Computed values

compound  symmetry  case  method  remark  result
monoclinic Mg3 S1 Se3 Zn1  Cm  -  PBE  -  formation energy referenced to the Cm phases of Mg3ZnSe4 and Mg3ZnS4 7.522 meV per atom
orthorhombic Fe1 I1 P1  Pmn21  neutral Cu in an interstitial position (Cu_i), 24-atom cell  LDA  doubtful  total spin magnetic moment of the cell 0.008 μB; maximum spin magnetic moment on a single atom 0.002 μB
monoclinic ordered SnS0.5Se1.5  Cm  -  TPSS  doubtful: it includes the strain energy of another functional's geometry  formation energy per atom -0.39 eV per atom
Nb4 S3 Se4 Te1  -  sheet  SevenNet-l3i5 (machine-learned potential)  -  formation energy per atom -0.82 eV per atom